Computed values

An ordered monolayer of the carboxylic acid C5H10O2 (R-COOH → RCOO* + ½ H2, R = butyl) on bare Cu(111) (4.55 molecules per nm², 1 per cell) was studied in r²SCAN+rVV10 on rev-vdW-DF2 geometries (remark: this kind of calculation missed its lab check; such changes were mostly too negative), where its change in work function on coating equals -1.15 eV.
A V<sub>Al</sub> center in aluminium nitride (charge state -1, S = 1, approximately Cs symmetry) was studied in DD-PBE0 on HSE06 geometries, where its net spin on all the Al atoms equals 0.01 electrons and its net spin on all the N atoms equals 1.99 electrons.
Within r2SCAN, a Si<sub>Hf</sub> center in ordered Hf<sub>0.5</sub>Zr<sub>0.5</sub>O<sub>2</sub> (Pc) (polar orthorhombic phase, Hf and Zr in alternate (001) planes, charge 0, C1 symmetry, atom: the defect's Si, with 4 O and 1 Zr as neighbours) (remark: the structure may be metastable in r2SCAN) is found to have a single-atom (Einstein) wavenumber (stiffest axis, with all other atoms held) of 721 cm-1, a single-atom (Einstein) wavenumber (middle axis, with all other atoms held) of 657 cm-1 and a single-atom (Einstein) wavenumber (softest axis, with all other atoms held) of 512 cm-1.
A C atom (bonded to 3 F and C; one of 2 alike) of intact adsorbed hexafluoroacetylacetone (enol) on a-Al<sub>2</sub>O<sub>3</sub> with OH coverage of 7.2 nm⁻² (adsorbate coverage of 0.90 per nm²) was studied in PBEsol ΔSCF on r²SCAN+rVV10 geometries (remark: its lab check passed, but had no case like this; one small patch, and a learned potential made the glass; the surface is metastable, as it has a lower form; less sure, as electrons probably drifted into a level that the hole pulls down), where its core-level C 1s binding energy (from the vacuum level of the adsorbate-free surface, calibrated to one measured line) equals 297.66 eV.
The band of the antisymmetric C-H stretch of CH3 bonded to N (the higher in wavenumber of 2 such; 3 modes per cell) at the reacting site after the step Si-H* + HfCp(NMe2)3 → Si-Hf(C5H5)(NMe2)2* + HNMe2 on H-terminated Si(100)-(2×1) (one H per dimer atom) (supercell cross-section 1.2 nm²) was studied in rev-vdW-DF2 (remark: the product may have lower forms), where its harmonic wavenumber (intensity-weighted mean) equals 3000 cm-1.
Within LAK + Boltzmann transport with a constant relaxation time, Y<sub>3</sub>Ni<sub>6</sub>Al<sub>2</sub> (Im-3m) (geometry optimized at the r²SCAN level) (remark: the same calculation in r2SCAN missed its lab check on Hall coefficients for a constant mean free path; the mean Hall coefficient's sign depends on the scattering that is assumed) is found to have an ordinary weak-field Hall coefficient at 295 K (negative if electron-like) of -0.645 ×10⁻¹⁰ m³/C.
Within PBEsol on rescaled r²SCAN geometries, a free-standing 1.18 nm thick (001) film of NbAs (I41md) (8 atomic layers, unlike faces with the top one Nb-terminated, with 8.3 N atoms/nm² adsorbed in an ordered layer on the top face, 300 K, current along the more conductive in-plane <100> axis) (remark: not checked against measurements) is found to have a ballistic conductance per width (Fermi level shifted by -0.2 eV) of 8.06 G₀/nm, a ballistic conductance per width (Fermi level shifted by -0.1 eV) of 8.12 G₀/nm, a ballistic conductance per width (Fermi level shifted by +0.1 eV) of 5.17 G₀/nm and a ballistic conductance per width (Fermi level shifted by +0.2 eV) of 4.54 G₀/nm.
Within RPBE ΔSCF on r²SCAN+rVV10 geometries, a surface Mo atom (bonded to O, H and 10 Mo, and to F of the adsorbate; 1.2 Å below the adsorbate-free surface's top heavy atom) beside reacted HF (split into F (on Mo) and H (on Mo)) on Mo(110) slab with a p(2×1) array of O adatoms in threefold-coordinated hollows (½ monolayer) (adsorbate coverage of 0.89 per nm²) (remark: its lab check passed, but had no case like this; other products may be lower) is found to have a core-level Mo 3d5/2 binding energy (from the Fermi level, calibrated to one measured line) of 228.07 eV and a core-level Mo 3d5/2 binding-energy shift (relative to the substrate's own line) of 0.17 eV.
an O vacancy in amorphous In-Ga-Zn oxide (In:Ga:Zn = 1:4:1) (174-atom sample no. 1, Fermi level at the conduction band minimum, against ½O2) was studied in HSE06 (relaxed in HSE06) (remark: a learned potential made the glass; not checked against measurements; corrected for the glass's own relaxation; a lower path may be missing), where its lowest formation energy plus long-range migration barrier (charge +2) equals 4.42 eV.
Within optB88-vdW//rev-vdW-DF2, the surface reaction CH<sub>2</sub>C(O)O_ads → CHC(O)O_ads + H_ads on single-crystal Rh(211) (remark: not checked against measurements) is found to have a reaction energy (each species adsorbed separately) of 0.15 eV.
Within r2SCAN, an O atom (bonded to 3 In and 1 Zn; 2.56 Å from the defect) at an O vacancy holding one H (charge -1; as H on metal; the missing O was bonded to 2 In and 1 Ga; nearest metals Zn at 1.5 Å, In at 1.9 Å, Zn at 2.1 Å, Zn at 2.6 Å and Ga at 3.0 Å) in amorphous InGaZnO<sub>4</sub> generated with a cooling rate of 270 K/ps (remark: such values missed their lab check; a learned potential made the glass; metals trap two of the electrons, and in HSE06 such forms are almost never as stable as charge +1; includes a lasting rearrangement of the glass) is found to have a quadrupole coupling C_Q of ¹⁷O of 1.45 MHz and a field-gradient asymmetry η of 0.48.
Within TASK on r²SCAN geometries, InGaZnO4 (R3m) with Si on 6.25% of the In sites (7.7×10²⁰ cm⁻³) (crystal with Ga and Zn in separate layers, periodic array of neutral dopants, at the undoped r2SCAN lattice, no spin-orbit coupling) (remark: not checked against measurements) is found to have a number of free electrons per dopant of 1.